DFT results

gas-phase reaction ZrCl3(OAc) → ZrCl3 + OAc; ωB97M-V//PBE0-D3(BJ) (remark: not checked against measurements); bond strength as the dissociation enthalpy at T = 298 K 519.7 kJ/mol; Gibbs energy change on reaction at 298 K and 1 bar 468 kJ/mol; Gibbs energy change on reaction at 500 K and 1 bar 432 kJ/mol; Gibbs energy change on reaction at 700 K and 1 bar 396 kJ/mol
amorphous SiO2 surface with an OH density of 4.1 nm⁻², reaction O-H* + AlMe2(OiPr) → O-AlMe2* + iPrOH (AlMe2(OiPr) = isopropoxodimethylaluminium) at a full inhibitor layer of bis(dimethylamino)dimethylsilane (bound by SiMe2(NMe2)2 + H* → SiC4H12N* + C2H7N; 2.1 per nm²), 1.45 nm² supercell, gas pressure 10 Pa; transition-state theory on optB88-vdW//r²SCAN+rVV10 (remark: not checked against measurements; one patch of a glass that a learned potential made; the slab has a lower form; with estimated vibrations); Ea for desorption of the gaseous product (Arrhenius, 250 °C) 0.92 eV; base-10 logarithm of the product desorption rate constant in s⁻¹ at 250 °C 8.1